cadmium magnesium zinc telluride Cd₂Mg₅ZnTe₈ [Amm2]
functional: r²SCAN
directionally averaged hole effective mass (harmonic mean): 0.367 m_e
ΔH_mix relative to CdZn₃Te₄ (Pmm2) and CdMg₃Te₄ (Pmm2): 5.091 meV/atom

4Hb-TaSe₂, Sn_Se defect (site 2 of 2), substitution level 1/24
functional: HSE03
density of states N(E) averaged over approximately EF ± 0.4 eV: 0.435 states/eV per atom

diamond (C), neutral Va_C defect, relative to the pure elements, supercell of 54 atoms
functional: DFT-LDA
remark: doubtful: it includes the strain energy of another functional's geometry
defect formation enthalpy ΔHf: 6.5 eV
measured: C (graphite, P63/mmc): vacancy formation energy 7 eV (experimental estimate)

gold copper gallium oxide AuCuGa₂O₄ [P-6m2], Ag_Cu defect, substitution level 1/4
functional: r²SCAN
energy of substitution: 0.6 eV

Cs2TeOF4 [Cmcm], Bi substituting for Te, 1 in 4
functional: DD-r²SCANH
remark: doubtful
calculated maximum gap around the Fermi energy: 6.613 eV

La2Zr2GeO9 [C2/m], F substituting for O (site 7 of 7), 1 in 18
functional: SevenNet-0 (machine-learned potential)
energy of substitution: 0.0 eV

AlSCl [P2₁/m]
functional: DSH
calculated maximum gap around the Fermi energy: 6.418 eV
calculated HOMO-LUMO gap: 6.418 eV

Ba8SrCa3N4Bi4 [I4/mmm]
functional: GGA-PBEsol
volume: 30 Å3/atom

tantalum iron boride Ta₂FeB₂ [P4/mbm], neutral Va_Fe defect, relative to the pure elements, supercell of 30 atoms
functional: GGA-PBEsol
defect formation enthalpy ΔHf: 2.4 eV

La3Cu [Imm2], (100) surface, 5.4 Å film
functional: HISS
remark: doubtful: it includes the strain energy of another functional's geometry
surface energy per unit area: 0.9 J/m^2

Pb6SnTe7 [R-3], P substituting for Te (next to 5 Pb and 1 Sn), 1 in 14
functional: HSE
remark: doubtful: it includes the strain energy of another functional's geometry
energy of substitution: 1.7 eV

intermetallic SrCa₈Bi₆(10-11) slab [R-3], 14.8 Å thick layer
functional: HISS+SOC
calculated electronic band gap: 0.8 eV

Mg₂Zn₄S₃Se₃ [Cm], neutral S_Se defect (next to 4 Zn), relative to the pure elements, supercell of 48 atoms
functional: r²SCAN
defect formation enthalpy ΔHf: -0.2 eV

lithium copper oxide Li₅CuO₄ [C2/m]
functional: GGA-PBEsol
lowest q = 0 optical phonon frequency ν_opt (minus sign if imaginary): 244.2 cm^-1

intermetallic Be₆NiZn(11-20) slab [R-3m], 9.2 Å thick layer
functional: HSE12
work function φ: 5.1 eV

RuNi4Pd [P4/mmm]
functional: PET-OMat-S (machine-learned potential)
compression modulus: 204 GPa

Ga₁₅Al₉Se₁₂PS₁₁ [P31m]
functional: HSE06+D3(BJ)
calculated maximum gap around the Fermi energy: 0.790 eV
calculated HOMO-LUMO gap: 0.097 eV
maximum site-projected spin moment: 0.235 μ_B

intermetallic CaZnIn₅ [P4/mmm], Sn_Zn defect, substitution level 1/4
functional: r²SCAN
energy of substitution: 0.5 eV

intermetallic TaNbW₂ [Fm-3m]
functional: GGA-PBEsol
density of states N(E) averaged over approximately EF ± 0.2 eV: 0.662 states/eV per atom
average vF: 7.357 10⁵ m/s
modulus of rigidity (Hill average): 80.69 GPa
Young's modulus E in the Hill approximation: 219.1 GPa
c11: 396.7 GPa
c12: 185.9 GPa

Ge₆SSeTe₄ [P3m1]
functional: DFT-LDA
modulus of rigidity (Hill average): 28.99 GPa
Young's modulus E in the Hill approximation: 72.35 GPa
c11: 113.8 GPa
c12: 26.80 GPa

hafnium oxide HfO₂ [Pca2₁], H_O defect (4-fold site), substitution level 1/16
functional: HSE
calculated maximum gap around the Fermi energy: 3.918 eV
calculated HOMO-LUMO gap: 1.056 eV
cell spin magnetic moment: 1 μ_B
maximum site-projected spin moment: 0.193 μ_B
measured: undoped HfO2 (phase not stated): band gap 5.8 eV (approximate)

InGa₅BAs₇ [R3m], Cd_In defect, substitution level 1/4
functional: N12
remark: doubtful: it includes the strain energy of another functional's geometry
energy of substitution: 0.5 eV

barium nickel phosphide Ba₂NiP [R3m], (11-20)-oriented surface, 8.2 Å thick layer
functional: r²SCAN
density of states N(E) averaged over approximately EF ± 0.2 eV: 0.486 states/eV per atom

intermetallic Cs₂Rb₂HgBi₂ [R-3m]
functional: DFT-LDA
remark: doubtful: the gap is so narrow that the bands may be inverted
directionally averaged hole effective mass (harmonic mean): 1.105 m_e

intermetallic Nb₃Zn [Pm-3n], Hg_Zn defect, substitution level 1/8
functional: GGA-PBEsol
density of states N(E) averaged over approximately EF ± 0.4 eV: 1.217 states/eV per atom

tetragonal Mg₂CoH₅, neutral Va_H defect (site 2 of 2), 32-atom simulation cell
functional: revTPSS
remark: doubtful: the moment doesn't fit the electron count, so bands are partly filled on this k-mesh
cell spin magnetic moment: 0.884 μ_B
maximum site-projected spin moment: 0.373 μ_B

Mg3LaAl8 [P3m1], Ge substituting for Al (site 1 of 4), 12.5% Ge
functional: HSE
density of states N(E) averaged over approximately EF ± 0.4 eV: 0.363 states/eV per atom

β-TcCl₃
functional: rev-vdW-DF2
density of states N(E) averaged over approximately EF ± 0.4 eV: 0.693 states/eV per atom

gallium aluminum nitride GaAl₄N₅ [I4/m]
functional: HSE
calculated electronic band gap: 4.9 eV

hafnium tin platinum selenide Hf₂Sn₂PtSe₁₀, As_Se defect (site 3 of 10) in a sheet, 5% As-doped
functional: r²SCAN
work function φ: 5.8 eV

sodium beryllium phosphide NaBeP [P6₃/mmc], (11-20)-oriented surface, 9.2 Å thick layer
functional: r²SCAN+D4
E_vac − E_CBM: 2.8 eV

intermetallic Ti₅Ru₄Cu(101) slab [P4/m], 11.1 Å thick layer
functional: GGA-PBEsol
density of states N(E) averaged over approximately EF ± 0.2 eV: 0.814 states/eV per atom